Rh-on-Rh(211) thermal ALD with the Rh(C2H4)2(acac) half-cycle followed by the HCOOH half-cycle, doses: 10 Pa for 2 s then 100 Pa for 10 s, with 5 s purges, acac: acetylacetonate | a mean-field microkinetic model on r2SCAN+rVV10//rev-vdW-DF2 (worse than guessing on published processes) (remark: this model missed its lab check; every site acts as a step edge in the model; the model has no sink for the precursor's carbon, so any that stays limits growth; the slab's lower magnetic state isn't used; self-limited growth, with solid C favoured) | net Rh deposition per ALD cycle at 300 °C: 2.4 atoms/nm²